* low-density a-InGaZnO₄ (ρ = 5.53 g/cm³), In atom (bonded to 5 O; 3.88 Å from the defect) at an O vacancy with one H 4.3 Å away (charge +1; as H on metal; the missing O was bonded to 3 Ga and 1 Zn; the metals nearest to the vacant site are Ga at 2.1 Å, Zn at 2.2 Å, Ga at 2.4 Å, Ga at 2.5 Å and Ga at 3.1 Å): r2SCAN (remark: such values missed their lab check, which had only other elements; a learned potential made the glass; the structure isn't a minimum in HSE06) C_Q(¹¹⁵In) 71 MHz, asymmetry parameter η of the electric field gradient tensor 0.56
* a-InGaO (In:Ga = 3:1), In atom (neighbours O at 2.07, 2.09, 2.11 and 2.12 Å; nearest metal In at 3.11 Å; 2.48 Å from the defect) at an O vacancy (charge +2; the missing O was bonded to 3 In; nearest metals In at 2.5 Å, In at 2.6 Å, In at 2.9 Å, Ga at 3.1 Å and In at 3.2 Å): HSE06 on r2SCAN geometries (remark: such values missed their lab check, which had only other elements; a learned potential made the glass; includes a lasting rearrangement of the glass) C_Q(¹¹⁵In) -256 MHz, asymmetry parameter η of the electric field gradient tensor 0.73
* In₂O₃ with an amorphous structure, In atom (bonded to 6 O at 2.07 to 2.24 Å), defect-free, melt-quenched sample 7: HSE06 on r2SCAN geometries (remark: such values missed their lab check, which had only other elements; a learned potential made the glass) C_Q(¹¹⁵In) 150 MHz
* amorphous In-Ga-Zn oxide (In:Ga:Zn = 4:1:1), In atom (bonded to 4 O at 2.05 to 2.11 Å), defect-free, quenched sample 7: r2SCAN (remark: such values missed their lab check, which had only other elements; a learned potential made the glass) C_Q(¹¹⁵In) -217 MHz, asymmetry parameter η of the electric field gradient tensor 0.35
* amorphous mixed oxide of indium, gallium and zinc in the atomic proportions 3:1:1, In atom (bonded to 6 O; 3.91 Å from the defect) at an O vacancy (charge +2; the missing O was bonded to 1 In and 2 Ga; nearest metals Ga at 2.1 Å, Ga at 2.2 Å, In at 2.8 Å, In at 3.4 Å and In at 3.5 Å): r2SCAN (remark: such values missed their lab check, which had only other elements; a learned potential made the glass) C_Q(¹¹⁵In) -188 MHz, asymmetry parameter η of the electric field gradient tensor 0.30
* a-InGaO (In:Ga = 2:1), In atom (bonded to 7 O at 2.10 to 2.52 Å), defect-free, melt-quenched sample 4: r2SCAN (remark: such values missed their lab check, which had only other elements; a learned potential made the glass) C_Q(¹¹⁵In) -239 MHz, asymmetry parameter η of the electric field gradient tensor 0.56
* amorphous In-Ga-Zn oxide (In:Ga:Zn = 5:1:3), In atom (bonded to 5 O and 1 H; to 5 O without the defect; 2.27 Å from the defect) at interstitial H (charge -1; as H on metal; nearest metals Zn at 1.7 Å, Zn at 1.9 Å, In at 2.3 Å, Ga at 2.4 Å and Zn at 3.1 Å): r2SCAN (remark: such values missed their lab check, which had only other elements; a learned potential made the glass; usually not the lowest form at this charge) C_Q(¹¹⁵In) -77 MHz, asymmetry parameter η of the electric field gradient tensor 0.16
* amorphous mixed oxide of indium, gallium and zinc in the atomic proportions 2:1:1, In atom (with a share of the trapped electrons; neighbours O at 2.10, 2.13, 2.25 and 2.35 Å; nearest metal Ga at 2.65 Å; 1.73 Å from the defect) at an O vacancy with one H 2.6 Å away (charge -1; as H on metal; the missing O was bonded to 1 In, 1 Ga and 2 Zn; the metals nearest to the vacant site are Ga at 1.6 Å, In at 1.7 Å, Zn at 2.2 Å, Zn at 2.3 Å and Zn at 3.6 Å): LAK on r2SCAN geometries (remark: such values missed their lab check, which had only other elements; a learned potential made the glass; metals trap two of the electrons, and in HSE06 such forms are almost never as stable as charge +1; the sign means little, as η is near 1) C_Q(¹¹⁵In) -258 MHz, asymmetry parameter η of the electric field gradient tensor 0.89
* amorphous mixed oxide of indium, gallium and zinc in the atomic proportions 5:1:6, In atom (bonded to 6 O; 3.83 Å from the defect) at interstitial H (charge -1; as H on metal; nearest metals Zn at 1.7 Å, In at 1.9 Å, Zn at 2.2 Å, Zn at 3.3 Å and In at 3.5 Å): LAK on r2SCAN geometries (remark: such values missed their lab check, which had only other elements; a learned potential made the glass; usually not the lowest form at this charge) C_Q(¹¹⁵In) -201 MHz
* amorphous In-Ga-Zn oxide (In:Ga:Zn = 2:3:1), In atom (bonded to 6 O at 2.08 to 2.47 Å), defect-free, quenched sample 8: r2SCAN (remark: such values missed their lab check, which had only other elements; a learned potential made the glass) C_Q(¹¹⁵In) -252 MHz, asymmetry parameter η of the electric field gradient tensor 0.60
* amorphous mixed oxide of indium, gallium and zinc in the atomic proportions 1:3:6, In atom (bonded to 5 O and 1 H; to 5 O without the defect; 1.91 Å from the defect) at an O vacancy holding two H (charge 0; as two H on metals; the missing O was bonded to 1 Ga and 3 Zn; nearest metals Ga at 1.6 Å, Zn at 2.1 Å, Zn at 2.2 Å, Zn at 2.7 Å and Zn at 3.4 Å): LAK on r2SCAN geometries (remark: such values missed their lab check, which had only other elements; a learned potential made the glass; the sign means little, as η is near 1) C_Q(¹¹⁵In) 120 MHz
* a-InZnO (In:Zn = 2:1), In atom (bonded to 6 O; 3.50 Å from the defect) at an O vacancy holding two H (charge +2; as one H on metal and a hydroxyl; the missing O was bonded to 1 In and 2 Zn; nearest metals Zn at 1.7 Å, In at 2.1 Å, Zn at 2.5 Å, In at 3.4 Å and In at 3.5 Å): HSE06 on r2SCAN geometries (remark: such values missed their lab check, which had only other elements; a learned potential made the glass) C_Q(¹¹⁵In) -144 MHz